When the reaction H2(g) + Cl* → H* + HCl(g) (exchange with a surface group; the two bonds swap partners) at a surface Si atom on Cl-covered Si(001)-2×1, with one C atom just under the site (2.36 nm² cell) is calculated with r²SCAN+rVV10, the zero-point correction to the activation barrier (from the adsorbed state) is 0.05 eV, the zero-point correction to the transition-state energy (relative to the separated reactants) is 0.09 eV, the zero-point correction to the adsorption energy before reaction is 0.03 eV and the zero-point correction to the reaction energy (from the separated reactants to the separated products) is 0.09 eV.